{"formula": "magnesium aluminate spinel", "sg": "Fd-3m", "case": "yttrium substitutional on magnesium", "xc": "r²SCAN with HSE06 band edges", "remark": "a further charge may be stable; this method missed its lab check", "highest stable charge state [e]": 1, "minimum stable charge q_min [e]": 0.00}
{"formula": "ferroelectric LiNbO3", "sg": "R3c", "case": "K on Nb's site", "xc": "HSE06", "highest stable charge state [e]": 4, "minimum stable charge q_min [e]": -4}